## amorphous In-Zn oxide (In:Zn = 1:5), O atom (bonded to 2 In and 2 Zn; 2.86 Å from the defect) at interstitial H (charge +1; as a hydroxyl; nearest metals Zn at 2.3 Å, Zn at 2.4 Å, In at 2.5 Å, In at 2.7 Å and Zn at 2.9 Å)
LAK on r2SCAN geometries results
remark: such values missed their lab check; a learned potential made the glass
C_Q(¹⁷O): 4.17 MHz

## amorphous ternary oxide containing indium and zinc in a mole ratio of 1 to 2, O atom (bonded to 4 In; 3.10 Å from the defect) at an O vacancy holding one H (charge -1; as H on metal; the missing O was bonded to 3 In and 1 Zn; nearest metals In at 2.2 Å, In at 2.2 Å, Zn at 2.3 Å, In at 2.3 Å and In at 3.1 Å)
HSE06 on r2SCAN geometries results
remark: such values missed their lab check; a learned potential made the glass; it may ionize in a larger cell; metals trap two of the electrons, and in HSE06 such forms are almost never as stable as charge +1
C_Q(¹⁷O): 4.98 MHz

## amorphous ternary oxide containing indium and gallium in a mole ratio of 1 to 5, O atom (bonded to 1 In and 2 Ga; 2.44 Å from the defect) at interstitial H (charge -1; as H on metal; nearest metals Ga at 1.7 Å, Ga at 1.8 Å, Ga at 2.7 Å, Ga at 3.2 Å and Ga at 3.2 Å)
HSE06 on r2SCAN geometries results
remark: such values missed their lab check; a learned potential made the glass; usually not the lowest form at this charge
C_Q(¹⁷O): 5.81 MHz

## InGaZnO₄ (amorphous, quench rate = 3 K/ps), O atom (bonded to 1 In, 1 Ga and 1 Zn; 3.79 Å from the defect) at interstitial H (charge -1; as a hydroxyl; nearest metals Ga at 2.4 Å, Ga at 2.4 Å, Zn at 2.6 Å, Ga at 3.2 Å and Ga at 3.3 Å)
HSE06 on r2SCAN geometries results
remark: such values missed their lab check; a learned potential made the glass; it may ionize in a larger cell; metals trap two of the electrons, and in HSE06 such forms are almost never as stable as charge +1
C_Q(¹⁷O): 5.35 MHz

## amorphous ternary oxide containing gallium and zinc in a mole ratio of 5 to 1, O atom (bonded to 2 Ga and 1 Zn; 1.89 Å from the defect) at interstitial H (charge +1; as a hydroxyl; nearest metals Ga at 2.4 Å, Ga at 2.4 Å, Ga at 2.5 Å, Ga at 2.9 Å and Zn at 3.1 Å)
HSE06 on r2SCAN geometries results
remark: such values missed their lab check; a learned potential made the glass
C_Q(¹⁷O): -5.08 MHz

## amorphous ternary oxide containing indium and gallium in a mole ratio of 1 to 1, O atom (bonded to 3 In and 1 Ga; to 2 In and 1 Ga without the defect; 2.74 Å from the defect) at interstitial H (charge -1; as H on metal; nearest metals Ga at 1.5 Å, Ga at 1.7 Å, Ga at 2.9 Å, In at 3.0 Å and In at 3.3 Å)
HSE06 on r2SCAN geometries results
remark: such values missed their lab check; a learned potential made the glass; usually not the lowest form at this charge
C_Q(¹⁷O): 2.20 MHz

## am-Ga₂O₃, O atom (bonded to 3 Ga; 2.42 Å from the defect) at an O vacancy (charge +2; the missing O was bonded to 3 Ga; nearest metals Ga at 2.1 Å, Ga at 2.1 Å, Ga at 2.2 Å, Ga at 3.1 Å and Ga at 3.1 Å)
LAK on r2SCAN geometries results
remark: such values missed their lab check; a learned potential made the glass; the sign means little, as η is near 1
C_Q(¹⁷O): 4.80 MHz

## amorphous ternary oxide containing indium and gallium in a mole ratio of 2 to 1, O atom (bonded to 2 In and 1 Ga; 2.91 Å from the defect) at an O vacancy (charge 0; the missing O was bonded to 1 In and 2 Ga; nearest metals In at 1.8 Å, Ga at 1.8 Å, Ga at 2.7 Å, Ga at 3.0 Å and In at 3.6 Å)
HSE06 on r2SCAN geometries results
remark: such values missed their lab check; a learned potential made the glass; the structure isn't a minimum in HSE06; it may ionize in a larger cell
C_Q(¹⁷O): -4.81 MHz

## amorphous Ga-Zn oxide (Ga:Zn = 1:5), O atom (of a hydroxyl; neighbours Zn at 2.04 Å (which has 4 O), Zn at 2.12 Å (5 O), Zn at 2.34 Å (4 O); H at 0.995 Å; 1.0 Å from the defect) at interstitial H (charge -1; as a hydroxyl; nearest metals Zn at 2.3 Å, Zn at 2.4 Å, Zn at 2.5 Å, Ga at 2.5 Å and Zn at 2.7 Å)
LAK on r2SCAN geometries results
remark: such values missed their lab check; a learned potential made the glass; metals trap two of the electrons, and in HSE06 such forms are almost never as stable as charge +1; includes a lasting rearrangement of the glass; the sign means little, as η is near 1
C_Q(¹⁷O): -3.87 MHz
electric field gradient asymmetry parameter: 0.73

## amorphous ternary oxide containing indium and zinc in a mole ratio of 2 to 1, O atom (bonded to 1 In and 2 Zn; 3.69 Å from the defect) at an O vacancy (charge +2; the missing O was bonded to 3 In; nearest metals In at 2.3 Å, In at 2.7 Å, In at 2.8 Å, Zn at 2.9 Å and Zn at 3.0 Å)
r2SCAN results
remark: such values missed their lab check; a learned potential made the glass; includes a lasting rearrangement of the glass
C_Q(¹⁷O): -2.35 MHz
electric field gradient asymmetry parameter: 0.37

## amorphous ternary oxide containing gallium and zinc in a mole ratio of 2 to 1, O atom (bonded to 2 Ga and 1 Zn; 3.75 Å from the defect) at interstitial H (charge +1; as a hydroxyl; nearest metals Ga at 2.4 Å, Zn at 2.5 Å, Ga at 2.6 Å, Ga at 3.0 Å and Ga at 3.1 Å)
HSE06 on r2SCAN geometries results
remark: such values missed their lab check; a learned potential made the glass
C_Q(¹⁷O): 5.39 MHz

## amorphous 5:1:6 indium-gallium-zinc oxide, O atom (bonded to 2 In and 2 Zn; 3.16 Å from the defect) at an O vacancy (charge +2; the missing O was bonded to 2 In and 2 Zn; nearest metals Zn at 2.1 Å, In at 2.2 Å, In at 2.6 Å, Zn at 2.8 Å and Zn at 3.1 Å)
LAK on r2SCAN geometries results
remark: such values missed their lab check; a learned potential made the glass
C_Q(¹⁷O): -3.45 MHz

## amorphous 1:4:1 indium-gallium-zinc oxide, O atom (bonded to 1 In and 2 Ga; 3.28 Å from the defect) at an O vacancy (charge +2; the missing O was bonded to 1 Ga and 2 Zn; nearest metals Ga at 2.2 Å, Zn at 2.4 Å, Zn at 2.6 Å, Ga at 3.2 Å and Ga at 3.5 Å)
HSE06 on r2SCAN geometries results
remark: such values missed their lab check; a learned potential made the glass; includes a lasting rearrangement of the glass
C_Q(¹⁷O): 6.21 MHz

## amorphous ternary oxide containing indium and zinc in a mole ratio of 1 to 3, O atom (bonded to 2 In and 2 Zn; to 2 In and 1 Zn without the defect; 3.65 Å from the defect) at interstitial H (charge +1; as a hydroxyl; nearest metals Zn at 2.3 Å, Zn at 2.5 Å, In at 2.8 Å, In at 2.8 Å and In at 3.0 Å)
HSE06 on r2SCAN geometries results
remark: such values missed their lab check; a learned potential made the glass; includes a lasting rearrangement of the glass
C_Q(¹⁷O): 3.65 MHz

## amorphous 2:1:3 indium-gallium-zinc oxide, O atom (bonded to 3 In and 1 Zn; 3.81 Å from the defect) at an O vacancy holding one H (charge +1; as H on metal; the missing O was bonded to 2 In and 2 Zn; nearest metals Zn at 2.0 Å, In at 2.1 Å, In at 2.4 Å, Zn at 2.5 Å and Zn at 3.5 Å)
r2SCAN results
remark: such values missed their lab check; a learned potential made the glass
C_Q(¹⁷O): 2.22 MHz
electric field gradient asymmetry parameter: 0.24

## amorphous In-Ga oxide (In:Ga = 3:1), O atom (bonded to 4 In at 2.07 to 2.38 Å), defect-free, quenched sample 7
HSE06 on r2SCAN geometries results
remark: such values missed their lab check; a learned potential made the glass
C_Q(¹⁷O): -4.06 MHz